DFT results

Q: What does B3LYP give for tetragonal CdCr$_{2}$Se$_{4}$ (space group I4$_{1}$/amd, #141)?
A: The theoretical widest DOS gap near the Fermi level E$_{F}$ is 1.625 eV, the theoretical electronic gap between occupied and empty levels is 1.625 eV and the highest spin magnetic moment among all atomic sites is 3.066 μB.
In experiments on CdCr2Se4 (spinel, Fd-3m), the band gap is 1.3 eV (298 K, approximate).

Q: What does DFT (LDA) give for trigonal NbMoS$_{4}$ (space group P$\bar{3}$m1, #164) (remark: doubtful)?
A: The DOS within ~0.4 eV of E$_{F}$ is 0.354 states/eV per atom.

Task: estimate the DFT (LDA) result for orthorhombic NbTiS$_{4}$ (space group Pmn2$_{1}$, #31).
Answer: DOS within ~0.4 eV of E$_{F}$ 0.457 states/eV per atom

Task: estimate the DFT-PBEsol result for a (11$\bar{2}$0)-oriented rhombohedral In$_{3}$Al$_{2}$As$_{5}$ surface (space group R3m, #160) (4.2 Å slab).
Answer: ionisation energy 5.33 eV

Task: estimate the PBE+D3(BJ) result for a sheet of monoclinic HfTiSe$_{4}$ (space group C2/m, #12) (1-layer-thick film).
Answer: ΔH$_{f}$ -1.10 eV/atom

Q: What does DFT-HSE06 give for a sheet of trigonal HfSSe (space group P3m1, #156) (1-layer-thick film) (remark: doubtful)?
A: The ionisation energy is 6.20 eV.

Task: estimate the AM05 result for a (11$\bar{2}$0)-oriented trigonal Ru$_{2}$Ni surface (space group P$\bar{3}$m1, #164) (3.9 Å slab).
Answer: E$_{surf}$ 3.14 J m⁻²

Task: estimate the DFT-PBEsol result for Al2MnCu (space group P4/mmm).
Answer: volume 12.7 Å^3/atom

Q: What does PET-OMat-S (machine-learned potential) give for monoclinic CoNi$_{3}$Ge$_{2}$Si$_{2}$ (space group Pm, #6)?
A: The isotropic shear modulus μ (Hill approximation) is 63.02 GPa, the aggregate Young's modulus Y (VRH) is 166.7 GPa, the Poisson's ratio ν$_{H}$ in the Hill approximation is 0.323, the polycrystalline longitudinal sound velocity is 5.826 km/s, the transverse wave speed c$_{T}$ in a polycrystalline solid is 2.981 km/s and the elastic-constant Debye temperature T$_{D}$ is 425.3 K.

Task: estimate the DFT-r2SCAN result for GaVC2 (space group P63mc) (remark: doubtful: it includes the strain energy of another functional's geometry).
Answer: ΔH$_{f}$ 0.26 eV/atom

Q: What does DFT-PBE give for monoclinic TaNbC$_{2}$ (space group C2/m, #12)?
A: The ΔH$_{f}$ is -0.64 eV/atom.

Q: What does DFT-PBE give for a (100)-oriented tetragonal Bi$_{2}$O$_{2}$Te surface (space group I4/mmm, #139) (5.9 Å slab) (remark: doubtful: it includes the strain energy of another functional's geometry)?
A: The E$_{surf}$ is 0.81 J m⁻².

Q: What does DFT-PBE give for a neutral N vacancy (next to 1 Al and 3 In) in InAlN2 (space group P3m1) (36-atom cell) (remark: doubtful)?
A: The total spin magnetic moment of the cell is 0.386 μB and the highest spin magnetic moment among all atomic sites is 0.011 μB.

Q: What does DFT-PBE give for a bismuth-on-zinc substitution ($\mathrm{Bi_{Zn}}$) in rhombohedral Mg$_{3}$Zn$_{2}$O$_{5}$ (space group R$\bar{3}$m, #166) (site fraction 1/14) (remark: doubtful: it includes the strain energy of another functional's geometry)?
A: The substitutional energy is 3.71 eV.

Q: What does DFT-PBE give for a (11$\bar{2}$0)-oriented rhombohedral MgZnO$_{2}$ surface (space group R3m, #160) (8.2 Å slab)?
A: The mean NN distance is 1.937 Å, the slab thickness between the outermost nuclei is 6.548 Å and the shortest interatomic distance d$_{min}$ is 1.864 Å.

Task: estimate the DFT-PBEsol result for Co3Si2 (space group P-6m2).
Answer: ΔH$_{f}$ -0.38 eV/atom